Simulation summary

When KNpTe2 [R-3m] is calculated with r2SCAN+rVV10, the sizes of spin moments (with spin-orbit coupling, Np) is 3.72 μB and the net spin moment (with spin-orbit coupling) is 3.88 μB per formula unit.